crystal  symmetry  case  theory  minimum distance between the two manganese atoms [Å]
Mg4MnNi7  C2221  middle pair  r2SCAN meta-GGA  4.173